Compound & Space group & System & Functional & Result & measured \\
\hline
Ag$_3$Cu$_2$Cl$_5$ & C2/m, monoclinic & - & PBEsol & average volume per atom 21.2 A^3/atom & - \\
wurtzite MgTe & - & (11$\bar{2}$0) biaxial strain, ε = -2% & PBE & calculated band gap 2.39 eV & unstrained MgTe (β, wurtzite, P63mc): band gap = 3.49 eV (direct) \\